According to r2SCAN+U, Al$_2$V$_2$O$_7$ (space group C2/c) has a mean free path at which the normalized cumulative κ$_{ph}$ reaches 0.5 at room temperature in r²SCAN+U BTE calculations of 11.2 nm and a relative weight of four-phonon processes in the scattering of heat-conducting phonons at room temperature (r2SCAN+U Boltzmann transport) of 9.0 %.
According to r2SCAN meta-GGA, the (021) facet of Ti$_6$VIr$_5$ (space group Cmmm) has a surface energy γ of 2.38 J m-2.
At the r2SCAN+U, Reuss's bound at 300 K level, NiHfF$_6$ (space group R-3) shows a B$_{Reuss}$ at room temperature at the r2SCAN+U level of 8.6 GPa.
According to r2SCAN, with a whole hole, CuS2Br6 (space group P-1) has an absorption cross-section at the first S K-edge peak with a full core hole of 0.563 Mb, a position of the first S K-edge XANES peak (full core hole) of 2471.6 eV, a first inflection point of the S K-edge with a full core hole of 2471.1 eV and a position of the most intense feature in the sulfur K-edge spectrum calculated with a full 1s hole of 2471.6 eV.